crystal  space group  theory  result
Ta<sub>2</sub>VSi<sub>6</sub>  C222, no. 21  PBEsol  lowest optical phonon at the zone centre (negative if imaginary) 117.4 cm⁻¹; electron-phonon coupling constant λ 0.358; electrons' mean free path at 300 K 6.331 nm
Cd4SSeTe2  I-42m  r2SCAN  lowest optical phonon at the zone centre (negative if imaginary) 40.33 cm⁻¹; mean lattice thermal conductivity at 300 K 4.231 W/(m K); lattice thermal conductivity across the c axis at 300 K 4.471 W/(m K); lattice thermal conductivity along the c axis at 300 K 3.752 W/(m K); mean lattice thermal conductivity at 300 K with a single isotope of each element 4.283 W/(m K)
Hf<sub>2</sub>Ti<sub>2</sub>CN<sub>3</sub>  P3m1, no. 156  SevenNet-l3i5 (machine-learned potential)  lowest optical phonon at the zone centre (negative if imaginary) 82.78 cm⁻¹
Ni<sub>3</sub>In<sub>2</sub>Bi  P-6m2, no. 187  HISS  lowest optical phonon at the zone centre (negative if imaginary) 85.34 cm⁻¹